Simulation summary

| Formula | Functional | net magnetization [μ_B/atom] |
|---|---|---|
| brownmillerite-type Ca₂MnAlO₅ | r2SCAN+U | 0.44 |